nitrogen substituting for oxygen in amorphous indium gallium zinc oxide (In:Ga:Zn = 1:3:2), at an O site originally bonded to Ga at 1.85 Å, In at 2.06 Å, In at 2.12 Å, Zn at 2.47 Å by HISS (remark: a learned potential made the glass; not checked against measurements, and a related check on crystals missed; one site in one model) → (+/-) level's depth below the conduction band minimum 1.89 eV, (+/-) level relative to the valence band maximum 1.98 eV